Calculated properties

Fe7Ni3 (P4/mmm) by r2SCAN -> mean atomic volume 11 Å3/atom
Ti4V3Mn5 (Amm2), (010) surface by r2SCAN -> workfunction 4.0 eV
TiPd5Si (P4/mmm) by phonons alone in PBEsol, at 300 K -> electron mean free path at 300 K 16.3 nm
LaBi3S6 (P21/m) by r2SCAN+rVV10 -> bulk modulus K 47 GPa
CdAl2O4 (cadmium aluminate) (R-3) by HSE06 with spin-orbit coupling -> HSE06 direct–fundamental gap difference including SOC 0.05 eV, decrease in the HSE06 bandgap on including SOC 0.00 eV
GdMn2Ge2 (I4/mmm), (103) surface by r2SCAN -> adsorption energy of intact NH3 (r²SCAN) -1.01 eV
Li3AgZn (R3m), (0001) surface plane by r2SCAN (remark: on the second side of (0001), N next to Li, H to Li and Zn) -> NH3 dissociated-state energy with the fragments next to each other (r2SCAN meta-GGA) -1.74 eV
Sc9O5Te5 (P4/n) by r2SCAN+rVV10 -> formation enthalpy -2.4 eV/atom
La7CeAg8O16 (R-3m) by B3LYP -> ρ 5.79 g/cc, energy above the lowest-energy combination of other phases 26 meV per atom
AuSn11O24 (P2/m) by r2SCAN -> mean atomic volume 12 Å3/atom
Hf6In2N (Fm-3m) by r2SCAN -> ρ 12.45 g/cc, energy above the lowest-energy combination of other phases 71 meV per atom, cohesion energy 5.85 eV/atom, total DOS at the Fermi energy 0.99 per eV per atom
Dy4Ti3SnO14 (R-3m) by r2SCAN (remark: 4f moments left out) -> magnetization M 0.0 μB per atom
CuGe2Sb3 (Cc) by HSE06 -> calculated bandgap 0.0 eV
CuHg2BSe4 (I-4), interstitial Zn by a hydrogen-like model (on r2SCAN's band mass) (remark: a hydrogen-like estimate) -> donor transition level below the conduction band minimum 0.00 eV, depth of the defect's deepest level from the nearer band edge 0.01 eV
CaMgCu4 (F-43m) by r2SCAN -> mean E_vac for a set of vacancies 0.99 eV
LiAgGa2 (P4/mmm) by r2SCAN+rVV10 -> formation enthalpy -0.2 eV/atom
Zr5Sn3N (P6_3/mcm), (11-22) surface plane by the study of adsorption in HSE06 (starting from r2SCAN's structures) -> ΔE_H* (HSE06) -1.24 eV
In2Ir2O7(OH) (P1) by r2SCAN (remark: the magnetic order is undecided) -> magnetization M 0.0 μB per atom
CaTeO3 (calcium tellurite) (P2_1) by HSE06 -> calculated bandgap 4.7 eV
ScAlTe3 (Cmc2_1) by the study of doping limits (r2SCAN+rVV10, against HSE06's band edges) -> CBM energy minus n-type Fermi-level pinning energy -0.12 eV, p-type dopability limit above the valence band edge -0.33 eV
BiSbTe3 (R3m) by rev-vdW-DF2 -> mean atomic volume 34 Å3/atom
Na2GeSe3 (P2_1/c), (010) surface plane by r2SCAN+rVV10 -> γ_surf 0.3 J/m^2
Sr3Al2O6 (tristrontium aluminate) (R32) by HSE06 -> calculated min. direct gap 5.07 eV, calculated Eg (with SOC) 5.07 eV [observed: Sr3Al2O6 (Pa-3): band gap 6.3 eV]
MgNb2O6 (magnesium niobate) (Pbcn) by r2SCAN -> r2SCAN full-QHA average linear CTE at 300 K 6.4 ppm/K, percentage of the positive CTE contribution offset by negative-Grüneisen modes at 300 K (r2SCAN) 1 %